Formula	Symmetry	System	Functional	Calculated band gap E_g [eV]
CrAlB	P2/m	-	HSE06 hybrid DFT	0.0
LaPtAuSi2	-	(100) film, about 11 Å thick (on the ordered crystal's own axes), with Zn for the outermost Au	HISS+SOC	0.0
NiAg2Ir4	Cm	-	DFT (PBEsol)	0.0
Ca₂Zn₃Ge	Pmc2₁	-	vdW-DF2	0.0
CaNiAl	Pbcm	-	vdW-DF2	0.0
AuAg₂SiSe₄	I4̄2m	(100) surface, 8.7 Å thick film	DFT (PBEsol)	0.0
Ta₂Co₆B	Fm3̄m	(111) surface, 16.9 Å thick film	r2SCAN meta-GGA	0.0
Ca₅ZnO₆	C2/m	(010) surface, 10.0 Å thick film	r2SCAN+D3(BJ)	2.4